Compound & Space group & Functional & Mean atomic volume [Å3/atom] \\
\hline
MoNb$_{6}$TaC$_{4}$ & P3m1, trigonal & PET-OMAD-S (machine-learned potential) & 13.6 \\